monoclinic ZrWSn2S8 (space group C2/m) by MS2 (remark: doubtful: it includes the strain energy of another functional's geometry) → formation energy per atom -0.73 eV/atom
monoclinic Cs4LiAgBi2 (space group C2/m), (1,1) superlattice by MS2 (remark: doubtful: it includes the strain energy of another functional's geometry) → formation energy per atom -0.37 eV/atom
La2AlGaO6 (space group P4/mmm), 2 + 2 superlattice by PBE+D3(BJ) (remark: doubtful: it includes the strain energy of another functional's geometry) → formation energy per atom -3.00 eV/atom
CrMoNi6 (space group Pmm2), 1 + 1 superlattice by DFT (r2SCAN) (remark: doubtful: it includes the strain energy of another functional's geometry) → formation energy per atom 0.00 eV/atom
tetragonal In2GaAlSb4 (space group P-4m2) by PET-MAD-S 1.6 (machine-learned potential) → formation energy per atom -0.23 eV/atom
monoclinic HfZrS2Se2 (space group Pm) by DFT (LDA) (remark: doubtful: it includes the strain energy of another functional's geometry) → formation energy per atom -1.51 eV/atom
monoclinic HfZrCN (space group Pm), (2,2) superlattice by DFT (r2SCAN) → formation energy per atom -1.57 eV/atom
trigonal Ga2AlInN2As2 (space group P3m1), (1,1) superlattice by WC → formation energy per atom -0.04 eV/atom